When the reaction Si-H* + Ti(NMe2)4 → Si-Ti(NMe2)3* + HNMe2 (ligand exchange on a hydrogen-ended surface) on Si0.5Ge0.5(100)-(2×1), with one H on each dimer atom (1.22 nm² cell) is calculated with r2SCAN+rVV10 (remark: one random arrangement of the alloy), the formed Ti-Si bond length in the final state (FS) is 2.68 angstrom.